First-principles data

With r2SCAN meta-GGA, we obtain for tetragonal Co2B (I4/mcm) a magnetization M of 0.88 μB/atom. Measurements on Co2B (I4/mcm) find a saturation moment per atom of 0.507 μB (Al2Cu type, bulk magnetic measurements).

Calculations on monoclinic AuCrTe2 (Cm) (at the lattice parameters of AgCrTe2) with r2SCAN meta-GGA yield a magnetization M of 0.00 μB/atom.

With r2SCAN+SOC, we obtain for tetragonal CaNiO2 (P4/mmm) a magnetization M of 0.15 μB/atom.

Calculations on Co2Mg3 (P-3m1) (on the lattice of Co2In3) with WC yield a magnetization M of 0.40 μB/atom.